DFT results

1. cubic boron arsenide (space group F4̄3m, #216), [110]–[001] shear strain: +1.12%: CHGNet 0.3.0 (machine-learned potential) strain energy 0.167 meV atom⁻¹, shearing stress (τ) 0.400 GPa
2. SSeZn₂ (space group P4̄m2, #115), +2.4% equibiaxial strain in (110): revPBE+D3 average volume per atom 21.0 Å³ per atom